Simulation summary

Task: estimate the result of a collision-limit estimate on PBE0-D3(BJ) for the gas-phase reaction Ir(C5Me5)(cod) → Ir(C5Me5) + cod (cod: 1,5-cyclooctadiene) (remark: not checked against measurements).
Answer: log10 of an upper bound on the high-pressure rate constant in s⁻¹ (200 °C) -33.5, log10 of an upper bound on the high-pressure rate constant in s⁻¹ (300 °C) -23.9 and log10 of an upper bound on the high-pressure rate constant in s⁻¹ (400 °C) -17.2

Q: What does r²SCAN give for S on the Mo site at the tetragonal MoSi$_{2}$(110)/Ru(0001) coincidence interface (solute on the most open Mo site, interfacial coverage 1 atom / 1.24 nm², surface cells matched 7:19, rotation 4.2°, Ru strained 1.6% and 1.3%) (remark: not checked against measurements; an idealized interface, with no sites tried inside the Ru)?
A: The segregation energy from a substitutional site in bulk MoSi2 (negative if bound) is -3.17 eV.

Task: estimate the r2SCAN+rVV10 result for (Zn, Ge)-codoped w-GaN with Zn on 25% and Ge on 25% of cation sites (0 GPa, one Ga$_{24}$Zn$_{12}$Ge$_{12}$N$_{48}$ quasirandom supercell, spatially uniform +P to −P switching through P6_3/mmc) (remark: this method missed its lab check; real films switch at far lower fields).
Answer: intrinsic coercive field from the path's steepest slope (forward) 40.7 MV/cm and intrinsic coercive field from the path's steepest slope (backward) 39.7 MV/cm

Task: estimate the r²SCAN result for an O vacancy holding one H (charge -1; with two electrons trapped on metals) in low-density amorphous InGaZnO$_{4}$ (5.53 g/cm³) (remark: not checked against measurements; a learned potential made the glass; with the core hole its sign may differ; some sites may ionize in a larger cell; some sites aren't minima in HSE06; some sites include a lasting rearrangement of the glass; most sites are probably less stable than at charge +1).
Answer: scatter (1σ) of the initial-state O 1s binding-energy shift (among 29 sites, each averaged over the O within 4 Å of the defect, relative to the same atoms without it) 0.12 eV